When a free-standing ZrO2 slab (parent phase: monoclinic P21/c, orientation: (-111), cation layers: 6) (both faces carrying 2 H2O each, La-doped (2 La for Zr, 1 V_O) per 44 Å² cell, dopants in the middle of the film) is calculated with PBEsol on r²SCAN+rVV10 geometries (remark: not checked against measurements; sensitive to the arrangement of H), the magnitude of the change on doping in the vacuum-level step is 0.29 eV.